First-principles data

crystal; case; method; remark; result
amorphous HfO2 with 6.7 OH per nm²; "reaction C3H9Si* + H2O → C3H10OSi + H* at a full inhibitor layer of methoxytrimethylsilane (bound by SiMe3(OMe) + H* → SiC3H9* + CH4O; 2.5 per nm²), 1.19 nm² cell, gas at 10 Pa"; transition-state theory on rev-vdW-DF2//r2SCAN+rVV10; "r2SCAN+rVV10 missed its lab check on layers' densities and losses; one patch of a glass that a learned potential made; with estimated vibrations"; "log10 of the net rate per site in s⁻¹ at 150 °C, for this reaction in the absence of competing ones -14.0; log10 of the net rate per site in s⁻¹ at 250 °C, for this reaction in the absence of competing ones -11.3; log10 of the net rate per site in s⁻¹ at 350 °C, for this reaction in the absence of competing ones -9.4; log10 of the net rate per site in s⁻¹ at 450 °C, for this reaction in the absence of competing ones -8.0"
amorphous SiO2 with 4.1 OH per nm²; "reaction O-[C4H12NSi]* + Zr(NMe2)4 → O-Zr(NMe2)3* + [C4H12NSi]NMe2 (Zr(NMe2)4 = tetrakis(dimethylamido)zirconium) at a full inhibitor layer of bis(dimethylamino)dimethylsilane (bound by SiMe2(NMe2)2 + H* → SiC4H12N* + C2H7N; 2.1 per nm²), 1.45 nm² cell, gas at 10 Pa"; transition-state theory on optB88-vdW//r2SCAN+rVV10; "not checked against measurements; an unconfirmed saddle; one patch of a glass that a learned potential made; the slab has a lower form; with estimated vibrations"; "log10 of the net rate per site in s⁻¹ at 150 °C, for this reaction in the absence of competing ones -17.5; log10 of the net rate per site in s⁻¹ at 250 °C, for this reaction in the absence of competing ones -15.1; log10 of the net rate per site in s⁻¹ at 350 °C, for this reaction in the absence of competing ones -13.5"
a-Al2O3 with an OH site density of 7.2 sites/nm²; reaction OH* + imidazole → N2C3H3* + H2O, lateral cell area 1.11 nm², under 10 Pa of gas; transition-state theory on HSE06-D3(BJ)//r2SCAN+rVV10; "r2SCAN+rVV10 missed its lab check on sticking probabilities; one patch of a glass that a learned potential made; other bonds change too; the slab has a lower form"; "log10 of the net rate per site in s⁻¹ at 150 °C, for this reaction in the absence of competing ones -10.2; log10 of the net rate per site in s⁻¹ at 250 °C, for this reaction in the absence of competing ones -5.3; log10 of the net rate per site in s⁻¹ at 350 °C, for this reaction in the absence of competing ones -3.4; log10 of the net rate per site in s⁻¹ at 450 °C, for this reaction in the absence of competing ones -2.5"
amorphous WO3 slab with a surface OH density of 4.1 per nm², modeling the native oxide on tungsten; "reaction O-[C3H9Si]* + Ru(EtCp)2 → O-Ru(EtCp)* + [C3H9Si]EtCp (Ru(EtCp)2 = bis(ethylcyclopentadienyl)ruthenium) at a full inhibitor layer of (dimethylamino)trimethylsilane (bound by SiMe3(NMe2) + H* → SiC3H9* + C2H7N; 2.7 per nm²), lateral cell area 1.46 nm², under 10 Pa of gas"; transition-state theory on HSE06-D3(BJ)//r2SCAN+rVV10; "not checked against measurements; from a constrained structure, not a true saddle; one patch of a glass that a learned potential made; the final products' energy is unknown; with estimated vibrations"; "log10 of the net rate per site in s⁻¹ at 150 °C, for this reaction in the absence of competing ones -57.9; log10 of the net rate per site in s⁻¹ at 250 °C, for this reaction in the absence of competing ones -47.1; log10 of the net rate per site in s⁻¹ at 350 °C, for this reaction in the absence of competing ones -39.7"
amorphous Si3N4 with 4.3 F and 4.3 NH per nm²; reaction N-H* + MoF6 → N-MoF5* + HF, 1.16 nm² cell, gas at 10 Pa; transition-state theory on r2SCAN+rVV10; "this method missed its lab check on sticking probabilities; its edge-sharing tetrahedra may be unusually reactive; one patch of a glass that a learned potential made; the slab has a lower form; with estimated vibrations"; "log10 of the net rate per site in s⁻¹ at 150 °C, for this reaction in the absence of competing ones -4.9; log10 of the net rate per site in s⁻¹ at 250 °C, for this reaction in the absence of competing ones -4.0; log10 of the net rate per site in s⁻¹ at 350 °C, for this reaction in the absence of competing ones -3.4; log10 of the net rate per site in s⁻¹ at 450 °C, for this reaction in the absence of competing ones -2.9"
TiN (100), bare; "reaction [C4H9S]* + Mo(NtBu)2(NMe2)2 → NMe2* + [C4H9S]Mo(NtBu)2(NMe2) (Mo(NtBu)2(NMe2)2 = bis(tert-butylimido)bis(dimethylamido)molybdenum) at a full inhibitor layer of butanethiol (bound by BuSH → C4H9S* + ½ H2; 5.6 per nm²), less one molecule per cell,, lateral cell area 1.78 nm², under 10 Pa of gas"; transition-state theory on optB88-vdW//r2SCAN+rVV10; "not checked against measurements; from a constrained structure, not a true saddle; its electronic state is in doubt; the final products' energy is unknown; the reference layer relaxed to a lower form; with estimated vibrations"; "log10 of the net rate per site in s⁻¹ at 150 °C, for this reaction in the absence of competing ones -68.3; log10 of the net rate per site in s⁻¹ at 250 °C, for this reaction in the absence of competing ones -56.6; log10 of the net rate per site in s⁻¹ at 350 °C, for this reaction in the absence of competing ones -48.7"
clean Ru(0001); "reaction MoO2Cl2 → MoO2Cl* + Cl* at a full inhibitor layer of acetic acid (bound by AcOH → C2H3O2* + ½ H2; 7.6 per nm²), lateral cell area 1.57 nm², under 10 Pa of gas"; transition-state theory on r2SCAN+rVV10; "not checked against measurements; the adsorbed precursor is ionized, so this holds only at about one per cell; the inhibitors move aside, over an unknown barrier; the product can fall back, so it assumes a further step that takes 1 s; with estimated vibrations"; "log10 of the net rate per site in s⁻¹ at 250 °C, for this reaction in the absence of competing ones -15.5; log10 of the net rate per site in s⁻¹ at 400 °C, for this reaction in the absence of competing ones -15.0; log10 of the net rate per site in s⁻¹ at 550 °C, for this reaction in the absence of competing ones -14.7"
clean Mo(110); "reaction SiH2(NEt2)2 → SiH(NEt2)2* + H* (SiH2(NEt2)2 = bis(diethylamino)silane) at a full inhibitor layer of aniline (bound by aniline → C6H6N* + ½ H2; 2.6 per nm²), lateral cell area 1.54 nm², under 10 Pa of gas"; transition-state theory on rev-vdW-DF2//r2SCAN+rVV10; "not checked against measurements; a product has no bond to the surface, and might desorb; assumes that the H is carried off; with estimated vibrations"; "log10 of the net rate per site in s⁻¹ at 150 °C, for this reaction in the absence of competing ones -15.5; log10 of the net rate per site in s⁻¹ at 250 °C, for this reaction in the absence of competing ones -13.2; log10 of the net rate per site in s⁻¹ at 350 °C, for this reaction in the absence of competing ones -11.6"